Computed values

Formula & Symmetry & System & Functional & Remark & Result \\
\hline
β-PbF2(111) & - & reaction Pb(hfac)* + F* → Pb vacancy + PbF(hfac)(g) at a top Pb atom (originally bonded to 7 F), 1.35 nm² cell & ωB97M-V//r²SCAN+rVV10 & not checked against measurements; the vacancy's form may be peculiar to r2SCAN+rVV10 & desorption energy of the etch product 3.04 eV \\
the gas-phase dissociation HtBu-amd → (CH3)2CNC(CH3)NHC(CH3)3 + CH3 & - & parent molecule: N,N'-di-tert-butylacetamidine & r²SCAN-D4//ωB97X-D3(BJ) & not checked against measurements & bond dissociation energy at 0 K 2.67 eV \\
NiSi$_2$ (nickel disilicide) & Fm$\bar{3}$m & interstitial Cl atom (Cl$_{i}$) & RPBE + defect scattering theory & not checked against measurements; the real crystal may never be dilute in its defects; a host atom left its site as it relaxed; may depend on the cell's size & residual resistivity in the dilute limit 24.2 μΩ cm per at.% \\
yttrium molybdenum silicide Y$_2$Mo$_3$Si$_4$ & P2$_1$/c & r2SCAN structure, axes c < a < b & r²SCAN + Boltzmann transport with a constant mean free path & not checked against measurements & transverse orbital magnetoresistance Δρ/ρ (averaged over three axes, with field times mean free path at 100 T nm) 4.4 %; transverse orbital magnetoresistance Δρ/ρ (averaged over three axes, with field times mean free path at 1000 T nm) 110 %; longitudinal orbital magnetoresistance Δρ/ρ (averaged over three axes, with field times mean free path at 100 T nm) 2.2 %; longitudinal orbital magnetoresistance Δρ/ρ (averaged over three axes, with field times mean free path at 1000 T nm) 32 % \\
clean Ir(111) & - & reaction H2O → OH* + H* (dissociative adsorption), 1.02 nm² cell & r²SCAN+rVV10 & not checked against measurements & adsorption energy before reaction (negative if bound) -0.65 eV; reaction energy (from the separated reactants to the product) -0.20 eV; reaction energy (from the separated reactants to the product, at the best site found) -0.32 eV \\
non-crystalline Ta$_2$O$_5$ with 4.7 surface OH groups per square nanometer & - & reaction O-H* + HfCp2Me2 → O-Hf(C5H5)2Me* + CH4 (HfCp2Me2 = bis(cyclopentadienyl)dimethylhafnium), 1.27 nm² cell, gas at 10 Pa & transition-state theory on rev-vdW-DF2//r²SCAN+rVV10 & not checked against measurements; one patch of a glass that a learned potential made; the slab has a lower form & Arrhenius activation energy of desorption of the gaseous product (250 °C) 0.10 eV; log10 of the rate constant of desorption of the gaseous product in s⁻¹ (250 °C) 12.2 \\
wurtzite gallium mononitride & P6$_3$mc & interstitial H atom neighboring a Ga vacancy defect (H$_{i}$–Vac$_{Ga}$), charge -1, spin 1/2, about C1 symmetry, nucleus: H with 1 N at 1.03 Å, part of the defect, 2.76 Å from the atom with the most spin & PBEsol on HSE06 geometries & - & isotropic ¹H hyperfine coupling a -0.08 MHz; axial ¹H hyperfine coupling b (A∥ = a + 2b) 2.27 MHz; net spin on the atom (in its Voronoi cell) 0.004 electrons \\
the asymmetric 61.9° grain boundary (1 -5 5)/(-7 -1 1) (Σ17) in L12 Al3Lu & - & - & r2SCAN meta-GGA & not checked against measurements; may depend on the cell's size & grain boundary energy 0.75 J/m² \\
gas-phase reaction SbH2Et → SbH2 + Et & - & - & a collision-limit estimate on ωB97M(2)//PBE0-D3(BJ) & not checked against measurements & log10 of an upper bound on the high-pressure rate constant in s⁻¹ (200 °C) -6.5; log10 of an upper bound on the high-pressure rate constant in s⁻¹ (300 °C) -2.1; log10 of an upper bound on the high-pressure rate constant in s⁻¹ (400 °C) 1.0 \\
Al-La compound Al$_2$La & Fd$\bar{3}$m & aluminum–lanthanum divacancy & r²SCAN + transition-state theory with r²SCAN vibrations & this method missed its lab check on diffusion in compounds & log10 of the defect's own diffusion coefficient in cm²/s at 300 °C -9.9 \\
α-cristobalite SiO2(101) with 4.9 single silanols per nm² & - & N atom (in C6H19HfN4; bonded to 2 C and Hf; one of 2 alike) of the adsorbed product of the step O-Hf(NEtMe)3* + N2H4 → O-Hf(NEtMe)2(NHNH2)* + HNEtMe (earlier: Hf(NEtMe)4 binds at O-H and loses NEtMe as HNEtMe), coverage 0.61 per nm² & PBEsol ΔSCF on r²SCAN+rVV10 geometries & its lab check passed, but had no case like this; the product may have lower forms & core-level N 1s binding energy (from the vacuum level of the adsorbate-free surface, calibrated to one measured line) 403.18 eV \\
monoclinic HfO2 & P21/c & Bi on Hf's site, net spin 1 μB at charge 0 and 0 μB at charge -1 & r2SCAN meta-GGA & one charge is never the lowest (negative U); this method missed its lab check & transition level above valence band (0/-1) 1.32 eV; transition level below conduction band (0/-1) 3.27 eV \\
coherent, periodic (111) multilayer of perovskite-phase SrTiO$_3$ and CaZrO$_3$ & - & 3 and 1 cation planes in turn, stress-free, space group R3, pseudocubic axes a ≤ b ≤ c & DFT-LDA & not checked against measurements; omits the quantum motion that keeps real SrTiO3 non-polar & mean polar displacement of Ti along a 0.064 Å; mean polar displacement of Ti along b 0.064 Å; mean polar displacement of Ti along c 0.064 Å \\
amorphous Al2O3 with 7.2 OH per nm² & - & reaction B2H6 → B2H6* (in which its B-H bond parts), 1.11 nm² cell & r²SCAN+rVV10 & not checked against measurements; one patch of a glass that a learned potential made; other bonds change too; the slab has a lower form & reaction energy (from the separated reactants to the adsorbed products) -0.96 eV \\
loss of a C atom from CH$_2$C* to the N/Ti-terminated TiN(100) surface, leaving CH$_2$* + C* & - & - & rev-vdW-DF2 & not checked against measurements & reaction energy (each species adsorbed separately) 1.85 eV \\
gas-phase dissociative electron attachment e⁻ + SnHMe3 → SnMe3 + H⁻ & - & - & CCSD(T)//ωB97X-D3(BJ) & not checked against measurements & thermochemical threshold energy at 0 K 2.55 eV \\
In2O3 (Ia-3) with Ti on 6.25% of the In sites (1.9×10²¹ cm⁻³) & - & periodic array of neutral dopants, site beside 6 O, at the undoped r2SCAN lattice, site symmetry 2, no spin-orbit coupling & r2SCAN meta-GGA & the same calculation in HSE06 missed its lab check; another form is close in energy, and other methods may prefer it; the mass is rough, as the band is strongly mixed & optical effective mass of the electrons 0.618 m_e; unscreened plasma energy 2.06 eV \\
the gas-phase ion-pair formation e⁻ + GeH2(PMe3) → GeH2⁻ + PMe3⁺ + e⁻ & - & - & ωB97M-V//ωB97X-D3(BJ) & not checked against measurements & thermochemical threshold energy at 0 K 8.15 eV \\
amorphous Si3N4 with 4.3 NH2 and 4.3 NH per nm² & - & surface Si atom (bonded to 3 N, and to I of the adsorbate; 1.5 Å below the adsorbate-free surface's top heavy atom) beside reacted HfI4 (split into HfI3 (on N) and I (on Si)), coverage 0.86 per nm² & r²SCAN on r²SCAN+rVV10 geometries & one small patch, and a learned potential made the glass; the surface is metastable, as it has a lower form; other products may be lower & Bader charge of Si (ground state) 2.84 e; Bader charge of Si (with the core hole, counting its charge) 2.26 e \\
solid Al(C7H19Si2)2(C5H11Si) (C7H19Si2 has SMILES C[Si](C)(C)[CH-][Si](C)(C)C, C5H11Si has SMILES [CH-]=C[Si](C)(C)C) & - & molecular crystal, space group P-1, 2 formula units per primitive cell & rev-vdW-DF2 & - & density 1.011 g/cm³ \\
W & Im-3m & Fe on W's site at the top of the slip by 1/2[11-1] on (112) & PBEsol on r²SCAN geometries & not checked against measurements & segregation energy (on the site nearest the fault plane, negative if bound) -0.660 eV \\
Si(001)/SiO$_2$ system & - & Si dangling bond (backed by three Si, a model of the Pb1 centre) with added CH3 near the interface, 0.7 Å into the Si from interface 2 & r2SCAN meta-GGA & one site in one model; shallow levels aren't counted; a lower structure may be missing & stable charge across the gap of Si 0.00 e \\
the gas-phase dissociation AlH2(AsH3) → AlH2 + AsH3 & - & - & CCSD(T)//ωB97X-D3(BJ) & not checked against measurements & bond dissociation energy at 0 K 0.43 eV \\
the aqueous cleavage of the Si-Si bond of SiH2F-SiH3 (a cluster model of silicon) by HF2⁻ & - & 3 further explicit waters, etchant at 1 mol/L, associative path & ωB97M-V/SMD//B3LYP-D4 & this method missed its lab check & gas-phase electronic part of the Gibbs energy barrier at 25 °C -40.9 kJ/mol; continuum solvation part of the Gibbs energy barrier at 25 °C 56.5 kJ/mol; zero-point part of the Gibbs energy barrier at 25 °C 4.4 kJ/mol; thermal enthalpy part of the Gibbs energy barrier at 25 °C 2.9 kJ/mol; entropic (-TΔS) part of the Gibbs energy barrier at 25 °C 42.9 kJ/mol \\